Q: What does r2SCAN ΔSCF give for a metal with a share of the trapped electrons at an O vacancy holding one H (charge -1; with two electrons trapped on metals) in amorphous InGaZnO4 quenched at 270 K/ps (remark: not checked against measurements; a learned potential made the glass; most sites may ionize in a larger cell; some sites aren't minima in HSE06; most sites include a lasting rearrangement of the glass; most sites are probably less stable than at charge +1)?
A: The site-to-site variation (1σ) in the In 3d core-level shift across the 25 sites where the atom in question is In is 0.39 eV.